With r²SCAN + spin-orbit coupling, we obtain for Fe4Co8AlSi3 [R-3m] an anisotropy constant K of -0.011 MJ/m³.
With r²SCAN + spin-orbit coupling, we obtain for ScMn2BC [Cmcm] an anisotropy constant K of 0.41 MJ/m³ and a magneto-crystalline anisotropy energy E_MCA of 0.069 meV per magnetic atom.
Calculations on Ta3Fe8In [P3m1] with r²SCAN + spin-orbit coupling yield an anisotropy constant K of 0.56 MJ/m³, a magneto-crystalline anisotropy energy E_MCA of 0.072 meV per magnetic atom, an anisotropy field of 1.2 T, a κ (magnetic hardness) of 0.73 and an upper bound on (BH)_max of 265 kJ/m³.
Calculations on MnNi6Rh5 [Immm] with r²SCAN + spin-orbit coupling yield an anisotropy constant K of 1.76 MJ/m³, a magneto-crystalline anisotropy energy E_MCA of 0.23 meV per magnetic atom, an anisotropy field of 4.1 T, a κ (magnetic hardness) of 1.38 and an upper bound on (BH)_max of 230 kJ/m³.
With r²SCAN + spin-orbit coupling, we obtain for Ti2Mn [Cmcm] an anisotropy constant K of 0.036 MJ/m³ and a magneto-crystalline anisotropy energy E_MCA of 0.0098 meV per magnetic atom.
Calculations on D019 WCo3 [P6_3/mmc] with r²SCAN + spin-orbit coupling yield an anisotropy constant K of 1.09 MJ/m³ and a magneto-crystalline anisotropy energy E_MCA of 0.10 meV per magnetic atom.
With r²SCAN + spin-orbit coupling, we obtain for CsMnIn2Cl5 [I4/mcm] an anisotropy constant K of 0.0014 MJ/m³ and a magneto-crystalline anisotropy energy E_MCA of 0.0023 meV per magnetic atom.
With r²SCAN + spin-orbit coupling, we obtain for SnTcF6 [R-3] an anisotropy constant K of -0.33 MJ/m³ and a magneto-crystalline anisotropy energy E_MCA of -0.27 meV per magnetic atom.
With r²SCAN + spin-orbit coupling, we obtain for Fr2MnCl6 [Fm-3m] an anisotropy constant K of 0.0041 MJ/m³ and a magneto-crystalline anisotropy energy E_MCA of 0.0070 meV per magnetic atom.
Calculations on TiFeCuAl [F-43m] with r²SCAN + spin-orbit coupling yield an anisotropy constant K of -0.090 MJ/m³ and a magneto-crystalline anisotropy energy E_MCA of -0.029 meV per magnetic atom.
Calculations on Nb3CrB7 [Cmcm] with r²SCAN + spin-orbit coupling yield an anisotropy constant K of 0.018 MJ/m³ and a magneto-crystalline anisotropy energy E_MCA of 0.011 meV per magnetic atom.
With r²SCAN + spin-orbit coupling, we obtain for La3Mn2Si2N3 [I4/mmm] an anisotropy constant K of 0.078 MJ/m³ and a magneto-crystalline anisotropy energy E_MCA of 0.041 meV per magnetic atom.